At the hybrid DFT (HSE06) level, Ti<sub>3</sub>La<sub>4</sub>O<sub>12</sub> (space group R-3, No. 148) shows an electronic dielectric constant of 5.04, a lowest optical phonon frequency at Γ of 83 cm⁻¹ and a highest zone-centre vibrational frequency including the LO shift of 772 cm⁻¹.
According to DFT (r2SCAN), Ca<sub>4</sub>LaO(BO<sub>3</sub>)<sub>3</sub> (lanthanum calcium oxyborate) (space group Cm, No. 8) has an electronic dielectric constant of 3.05, a lowest optical phonon frequency at Γ of 18 cm⁻¹ and a highest zone-centre vibrational frequency including the LO shift of 1358 cm⁻¹.
According to DFT (r2SCAN), Ca2V2O7 (space group P-1) has an electronic dielectric constant of 3.78, a lowest optical phonon frequency at Γ of 63 cm⁻¹ and a highest zone-centre vibrational frequency including the LO shift of 992 cm⁻¹.
According to hybrid DFT (HSE06), ordered Hf<sub>0.25</sub>Zr<sub>0.75</sub>O<sub>2</sub> (space group I-42m, No. 121) has an electronic dielectric constant of 4.67, a lowest optical phonon frequency at Γ of 72 cm⁻¹ and a highest zone-centre vibrational frequency including the LO shift of 750 cm⁻¹.
According to DFT (r2SCAN), HfZrO4 (space group P-1) has an electronic dielectric constant of 4.70, a lowest optical phonon frequency at Γ of 110 cm⁻¹, a highest zone-centre vibrational frequency including the LO shift of 805 cm⁻¹ and an average frequency of the IR-active modes of 307 cm⁻¹.
According to DFT (r2SCAN), Ga<sub>4</sub>As<sub>2</sub>O<sub>9</sub> (space group Pbam, No. 55) has an electronic dielectric constant of 3.75, a lowest optical phonon frequency at Γ of 93 cm⁻¹ and a highest zone-centre vibrational frequency including the LO shift of 941 cm⁻¹.
According to HSE06, on the structure from r²SCAN+U, Cr<sub>2</sub>Y<sub>2</sub>O<sub>7</sub> pyrochlore has an electronic dielectric constant of 5.92.
At the hybrid DFT (HSE06) level, ScBi<sub>3</sub>O<sub>6</sub> (space group R-3, No. 148) shows an electronic dielectric constant of 4.93, a lowest optical phonon frequency at Γ of 48 cm⁻¹ and a highest zone-centre vibrational frequency including the LO shift of 648 cm⁻¹.